At the DFT-r2SCAN level, CaAu2Ge (space group Pnma) shows an unscreened intraband plasma energy of 3.90 eV, a smallest principal value of unscreened ħω_p of 3.39 eV, a lowest plasmon energy of 12.32 eV, a solar-weighted absorptance of an optically thick sample of 41 %, a light transmittance τ_v of a 10 nm layer of 32 % and a hyperbolic window width of 0.00 eV.
At the DFT-r2SCAN level, NiAu2Sn2 (space group I41/amd) shows an unscreened intraband plasma energy of 6.28 eV, a smallest principal value of unscreened ħω_p of 5.16 eV, a lowest plasmon energy of 12.58 eV, a quasi-static Q_LSPR (−ε_1/ε_2) at 633 nm of 0.78, a solar-weighted absorptance of an optically thick sample of 28 % and a light transmittance τ_v of a 10 nm layer of 26 %.
According to DFT-r2SCAN, ScSi2 (space group Cmcm) has an unscreened intraband plasma energy of 5.49 eV, a smallest principal value of unscreened ħω_p of 4.29 eV, a lowest plasmon energy of 17.12 eV, a quasi-static Q_LSPR (−ε_1/ε_2) at 633 nm of 0.04, a solar-weighted absorptance of an optically thick sample of 41 % and a light transmittance τ_v of a 10 nm layer of 25 %.
At the DFT-r2SCAN level, MoMn2Co (space group Fm-3m) shows an unscreened intraband plasma energy of 3.91 eV, a lowest plasmon energy of 9.84 eV, a solar-weighted absorptance of an optically thick sample of 42 %, a light transmittance τ_v of a 10 nm layer of 14 % and an average interband ε₂ between 800 and 2500 nm of 26.